{"compound": "Fr2Hg3Te2", "space_group": "C2/m, no. 12", "method": "r2SCAN+rVV10", "5d orbital population per Hg atom (occupied states)": 10, "Hg 5d-band center vs. VBM (occupied states) [eV]": -6.89, "5s orbital population per Te atom (occupied states)": 1.9, "Te 5s-band center vs. VBM (occupied states) [eV]": -10.62, "5p orbital population per Te atom (occupied states)": 5.1, "Te 5p-band center vs. VBM (occupied states) [eV]": -1.63}
{"compound": "ZnMn3Nb2O9", "space_group": "P3c1, no. 158", "method": "r2SCAN+U", "2p orbital population per O atom (occupied states)": 5.0, "O 2p-band center vs. VBM (occupied states) [eV]": -3.78}
{"compound": "HfPdGe", "space_group": "P2_1/m, no. 11", "method": "r2SCAN meta-GGA", "4p orbital population per Ge atom (occupied states)": 3.1, "mean energy of the filled germanium 4p states measured from the Fermi level [eV]": -3.79}
{"compound": "Ba3PdAu", "space_group": "C2/m, no. 12", "method": "r2SCAN meta-GGA", "5p orbital population per Ba atom (occupied states)": 6.0, "mean energy of the filled barium 5p states measured from the Fermi level [eV]": -14.34, "4d orbital population per Pd atom (occupied states)": 9.7, "mean energy of the filled palladium 4d states measured from the Fermi level [eV]": -2.67, "5d orbital population per Au atom (occupied states)": 9.8, "mean energy of the filled gold 5d states measured from the Fermi level [eV]": -4.64}